At the PBEsol on HSE06 geometries level, Si on Hf's site next to interstitial Cu in monoclinic HfO2 (P21/c) (charge +2, spin 1/2, about C1 symmetry, nucleus: Cu with 5 O at 1.91 to 2.24 Å, 1 Si at 2.52 Å and 1 Hf at 2.74 Å, part of the defect and with the most spin) (remark: transition-metal guests' couplings missed their lab check; the orbital term is left out, and may be large) shows a dipolar ⁶³Cu hyperfine coupling A_dip (A∥ = A_iso + 2A_dip) of -209 MHz.

According to HSE06, Cu incorporated on the Ge sublattice (Cu_Ge) in rutile GeO₂ (P4₂/mnm, no. 136) (charge -2, spin 1/2, about C2h symmetry, nucleus: Cu with 6 O at 1.95 to 2.05 Å, part of the defect and with the most spin) (remark: transition-metal guests' couplings missed their lab check; the orbital term is left out, and may be large) has a dipolar ⁶³Cu hyperfine coupling A_dip (A∥ = A_iso + 2A_dip) of 277 MHz.

At the r2SCAN on HSE06 geometries level, a defect pair of a Cu interstitial defect and Mg incorporated on the Al sublattice (Cuᵢ–Mg_Al) in sapphire (Al₂O₃) (charge +1, spin 1/2, about C1 symmetry, nucleus: Cu with 6 O at 1.94 to 2.09 Å, 1 Mg at 2.20 Å and 1 Al at 2.26 Å, part of the defect and with the most spin) (remark: transition-metal guests' couplings missed their lab check; the orbital term is left out, and may be large) shows a dipolar ⁶³Cu hyperfine coupling A_dip (A∥ = A_iso + 2A_dip) of -247 MHz.

According to r2SCAN on HSE06 geometries, Cu incorporated on the Hf sublattice (Cu_Hf) in HfSiO₄ (I4₁/amd, no. 141) (charge 0, spin 3/2, about Cs symmetry, nucleus: Cu with 6 O at 1.98 to 2.18 Å, part of the defect and with the most spin) (remark: transition-metal guests' couplings missed their lab check; a lower, rearranged state exists; the ground state is unsure; the orbital term is left out, and may be large) has a dipolar ⁶³Cu hyperfine coupling A_dip (A∥ = A_iso + 2A_dip) of 10.4 MHz.